DFT results

We ran r2SCAN+rVV10 on sodium nickelate (Pmmn) and found that its calculated smallest direct band-gap energy E$_{g}$,dir is 1.09 eV.

We ran DFT-r2SCAN on TlAl3Te6 (Pm) and found that its net magnetic moment μ is 0.0 μB per atom.

We ran DFT-r2SCAN on ThTi$_{2}$N$_{4}$ (P2/c) and found that its crystallographic density D$_{x}$ is 6.85 g/cm³, its decomposition energy (negative if stable) is 49 meV/atom and its cohesive energy of the solid is 6.63 eV/atom.

We ran DFT-r2SCAN on MnCoIrGe (P4/nmm) and found that its crystallographic density D$_{x}$ is 12.28 g/cm³, its decomposition energy (negative if stable) is 7 meV/atom, its cohesive energy of the solid is 5.08 eV/atom and its DOS at the Fermi level is 0.19 per eV per atom.

When Ca$_{4}$Gd$_{3}$I$_{17}$ (P1) is calculated with DFT-r2SCAN, the ΔH$_{f}$ is -1.7 eV/atom.

We ran r2SCAN+U+rVV10 on Na2CuV2F14 (P-1) and found that its maximum magnetic moment on an individual atom is 0.77 Bohr magnetons and its μ$_{0M}$ is 0.00 T.

We ran DFT-r2SCAN on Mn2O6PdY (Cmmm) and found that its crystallographic density D$_{x}$ is 5.96 g/cm³, its cohesive energy of the solid is 5.35 eV/atom and its DOS at the Fermi level is 0.28 per eV per atom.

When BeSiO2F2 (P-421m) is calculated with rev-vdW-DF2, the crystallographic density D$_{x}$ is 2.79 g/cm³ and the decomposition energy (negative if stable) is 154 meV/atom.

When Ba$_{2}$BN$_{2}$H$_{3}$ (P3m1) is calculated with DFT-r2SCAN, the crystallographic density D$_{x}$ is 3.49 g/cm³, the decomposition energy (negative if stable) is 197 meV/atom and the cohesive energy of the solid is 4.05 eV/atom.

When a (0001) slab of HfIr$_{2}$Sn$_{2}$Sb (R3m) is calculated with DFT-r2SCAN, the specific surface energy is 0.6 J m-2.

When Sb$_{2}$SiO$_{5}$ (Cmc2$_{1}$) is calculated with DFT-HSE06, the calculated energy band gap is 4.3 eV.

We ran DFT-PBE on VMnB (Cmcm) and found that its maximum magnetic moment on an individual atom is 0.76 Bohr magnetons, its μ$_{0M}$ is 0.00 T, its abs((N_↑ − N_↓)/(N_↑ + N_↓)) at E$_{F}$ is 0.0 % and its energy gain of the FM state over the most stable alternative spin configuration is -1.3 meV per magnetic atom.

When lithium disilicate (Ccc2) is calculated with G₀W₀@r2SCAN, before the exciton, the one-shot GW bandgap before subtracting the exciton binding energy is 8.97 eV.

When RbMn$_{2}$PTe (I4mm) is calculated with DFT-PBEsol, the net magnetic moment μ is 0.0 μB per atom.

When Mn(OH)4 (Pc) is calculated with r2SCAN+rVV10, the volume per atom is 7 Å^3/atom.

We ran r2SCAN+U+rVV10 on Cs3Co2W2Cl13 (Cm) and found that its calculated smallest direct band-gap energy E$_{g}$,dir is 2.79 eV.

We ran DFT-PBE on Pd$_{3}$Si (Pnma) and found that its net magnetic moment μ is 0.0 μB per atom.

We ran DFT-r2SCAN on Ba2MnReO6 (Fm-3m) and found that its ΔH$_{f}$ is -2.5 eV/atom.

When Dy$_{2}$Al$_{3}$Si$_{2}$ (C2/m) is calculated with DFT-r2SCAN, the energy released on O$_{2}$ uptake is 11.03 eV per molecule and the O$_{2}$ uptake by weight in the first reaction step is 5.2 %.

We ran r2SCAN+U on Na$_{2}$FeO$_{3}$ (C2) and found that its crystallographic density D$_{x}$ is 3.87 g/cm³.

Experiment gives CrSi2 (P6222) a smallest direct gap of 0.67 eV (optical absorption). We ran DFT-r2SCAN on CrSi2 (Cccm) (no spin) and found that its calculated smallest direct band-gap energy E$_{g}$,dir is 0.44 eV.

We ran r2SCAN+U on CuFeF$_{6}$ (P2$_{1}$/c) and found that its volume per atom is 12 Å^3/atom.

We ran r2SCAN+DMFT on the frontier bands at 600 K on KMo2Br7 (Fmm2) (bands: r2scan, kelvin: 600) and found that its z component of the instantaneous local moment in frontier-band DMFT is 1.99 Bohr magnetons.

We ran r2SCAN+U on Rb$_{3}$U$_{4}$O$_{13}$ (Cmcm) and found that its calculated energy band gap is 0.9 eV.

We ran DFT-PBE on lanthanum orthotellurate (Fm$\bar{3}$m) and found that its volume per atom is 14 Å^3/atom.

We ran DFT-r2SCAN on NaAgF3 (Pnma) and found that its volume per atom is 14 Å^3/atom.

We ran DFT-PBE on TaNb$_{4}$Si$_{2}$B (Ima2) (NM calculation) and found that its volume per atom is 15 Å^3/atom.

We ran DFT-r2SCAN on Eu$_{3}$PbO (Pm$\bar{3}$m) and found that its volume per atom is 25 Å^3/atom.

When WMo$_{3}$Si$_{8}$ (P4/mmm) is calculated with DFT-r2SCAN, the crystallographic density D$_{x}$ is 7.20 g/cm³, the decomposition energy (negative if stable) is 0 meV/atom, the cohesive energy of the solid is 5.62 eV/atom and the DOS at the Fermi level is 0.07 per eV per atom.

When CsLiMg$_{2}$Bi$_{2}$ (C2/m) is calculated with HSEsol, the calculated energy band gap is 1.3 eV.

We ran r2SCAN+D4 on I$_{6}$BrCl (P$\bar{1}$) and found that its ΔH$_{f}$ is -0.1 eV/atom.

When AcAlF$_{6}$ (R$\bar{3}$) is calculated with r2SCAN+rVV10, the ΔH$_{f}$ is -4.3 eV/atom.